First-principles data

GGA-PBEsol predicts that LiBi (P4/mmm) has a basal-plane resistivity scaling figure of merit (ρ0λ) of 8.308 10⁻¹⁶ Ω m² and a ρλ product along [001] of 14.89 10⁻¹⁶ Ω m². GGA-PBEsol gives titanium hydride (I4/mmm, tetragonal) (on the lattice of ZrH2) a basal-plane resistivity scaling figure of merit (ρ0λ) of 21.75 10⁻¹⁶ Ω m² and a ρλ product along [001] of 18.88 10⁻¹⁶ Ω m². GGA-PBEsol gives Ti2MoRu (P4/mmm, tetragonal) a basal-plane resistivity scaling figure of merit (ρ0λ) of 6.203 10⁻¹⁶ Ω m² and a ρλ product along [001] of 8.189 10⁻¹⁶ Ω m². GGA-PBEsol gives TiNbGe2 (R-3m, rhombohedral) a basal-plane resistivity scaling figure of merit (ρ0λ) of 12.50 10⁻¹⁶ Ω m² and a ρλ product along [001] of 16.27 10⁻¹⁶ Ω m².